* non-crystalline InGaZnO₄ formed by cooling at 3 kelvin per picosecond, In atom (neighbours O at 2.04, 2.07, 2.11 and 2.11 Å; nearest metal Zn at 3.16 Å; 3.92 Å from the defect) at an O vacancy (charge +2; the missing O was bonded to 3 Ga; nearest metals Ga at 1.7 Å, Ga at 2.1 Å, Ga at 2.7 Å, Ga at 2.7 Å and In at 3.3 Å): HSE06 ΔSCF on r²SCAN geometries (remark: not checked against measurements; a learned potential made the glass; includes a lasting rearrangement of the glass; without the cell's charged background, about 0.2 eV higher per unit of positive charge) EB(In 3d) − ⟨EB(In 3d, defect-free film)⟩ 0.26 eV
* gaseous 1-ethylcyclopentadiene (EtCpH), C atom (bonded to 2 H and 2 C; C-C 1.49 to 1.52 Å), isolated molecule: r²SCAN on r²SCAN+rVV10 geometries atoms-in-molecules (AIM) charge on C in the ground state 0.06 e, Bader charge of C with the core hole (hole charge included) -1.10 e